We ran HSE06 (relaxed in HSE06) + transition-state theory with r2SCAN prefactors on H at an interstitial site in low-density amorphous InGaZnO4, ρ = 5.24 g cm⁻³ (mean over sites) (remark: a learned potential made the glass; not checked against measurements; in r2SCAN it would probably ionise first at some sites) and found that its log10 of the lowest-barrier hop's rate per second (charge -1, H moves among the metals, at 100 °C) is 3.5, its log10 of the lowest-barrier hop's rate per second (charge -1, H moves among the metals, at 250 °C) is 6.2 and its log10 of the lowest-barrier hop's rate per second (charge -1, H moves among the metals, at 400 °C) is 7.7.